Computed values

formula  system  method  remark  maximum of the total ionization cross section σ$_{ion}$(E) for electron collisions [Å²]  electron kinetic energy at the ionisation cross-section peak (E$_{peak}$) [eV]
gaseous Cu(CNMe)  name: (methyl isocyanide)copper  binary-encounter-Bethe (BEB) theory on G0W0 levels//ωB97X-D3(BJ)  not checked against measurements  11.7  80